beta-trisilicon tetranitride, magnesium substitutional on silicon (MgSi), charge 0, spin 1, about Cs symmetry, nucleus: N with 3 Si at 1.72 to 1.74 Å, 5.58 Å from the atom with the most spin, mean of 2 alike by r2SCAN on HSE06 geometries -> ¹⁴N nuclear quadrupole coupling constant -2.06 MHz, spin density integrated over the atom's Voronoi cell 0.030 electrons